Simulation summary

| Formula | Space group | System | Method | Remark | me* [m_0] |
|---|---|---|---|---|---|
| HfTiO4 | Pc | +1.5% uniaxial strain along [001] | DFT (PBEsol) | doubtful | 2.72 |